Simulation summary

EuIr3B2 (space group P6/mmm) by HSE06 -> lowest Γ-point phonon frequency excluding acoustic modes (imaginary reported as negative) 96.89 cm^-1
BaAgGa6 (space group P4/mmm) by PET-OMat-S (machine-learned potential) -> shear modulus (VRH average) 19.99 GPa, E_Hill 52.63 GPa, C11 73.06 GPa, C12 32.32 GPa, C13 33.17 GPa, C33 88.79 GPa
NbW₅ (space group P1̄) by r2SCAN -> volume 16 Å^3/atom
In₂Se (space group P3̄m1), under biaxial strain of -1% in the (112̄0) plane by HSE06 -> calculated electronic band gap 0.0 eV